Computed values

Cd₃Hg₂STe₄ in R3m by GGA-PBEsol → elastic tensor component C44 12.08 GPa, Hill-averaged Poisson ratio 0.356, polycrystalline longitudinal sound velocity 3.075 km s⁻¹, transverse wave speed cT in a polycrystalline solid 1.454 km s⁻¹, Debye temperature from elastic constants 152.9 K
CoPt₂Pd₅ in I4/mmm by EAM (force field) → elastic tensor component C44 89.86 GPa, Hill-averaged Poisson ratio 0.374, polycrystalline longitudinal sound velocity 4.763 km s⁻¹, transverse wave speed cT in a polycrystalline solid 2.139 km s⁻¹, Debye temperature from elastic constants 295.8 K
Sr₄Te₃ in R-3m by GAM → elastic tensor component C44 13.93 GPa, Hill-averaged Poisson ratio 0.253, polycrystalline longitudinal sound velocity 3.258 km s⁻¹, transverse wave speed cT in a polycrystalline solid 1.874 km s⁻¹, Debye temperature from elastic constants 176.4 K
Ba₂SrZr₂HfO₉ in P-3m1 by SevenNet-0 (machine-learned potential) → elastic tensor component C44 95.60 GPa, Hill-averaged Poisson ratio 0.262, polycrystalline longitudinal sound velocity 6.574 km s⁻¹, transverse wave speed cT in a polycrystalline solid 3.735 km s⁻¹, Debye temperature from elastic constants 501.2 K
Mo₂Ta₂S₅Te₃ in P3m1 by r²SCAN+rVV10 → elastic tensor component C44 12.84 GPa, max. atomic spin moment ms 0.348 μB, Hill-averaged Poisson ratio 0.243
TaFe2P2 in P-3m1 by SevenNet-l3i5 (machine-learned potential) → elastic tensor component C44 93.89 GPa, Hill-averaged Poisson ratio 0.345, polycrystalline longitudinal sound velocity 5.970 km s⁻¹, transverse wave speed cT in a polycrystalline solid 2.904 km s⁻¹, Debye temperature from elastic constants 409.1 K
ScCu2GeP in I4mm by PET-OMat-S (machine-learned potential) → elastic tensor component C44 15.77 GPa, Hill-averaged Poisson ratio 0.385, polycrystalline longitudinal sound velocity 4.885 km s⁻¹, transverse wave speed cT in a polycrystalline solid 2.111 km s⁻¹, Debye temperature from elastic constants 287.3 K
LiPtPd₂ in P4/mmm by PET-OMat-S (machine-learned potential) → elastic tensor component C44 73.52 GPa, Hill-averaged Poisson ratio 0.357, polycrystalline longitudinal sound velocity 4.235 km s⁻¹, transverse wave speed cT in a polycrystalline solid 1.999 km s⁻¹, Debye temperature from elastic constants 274.5 K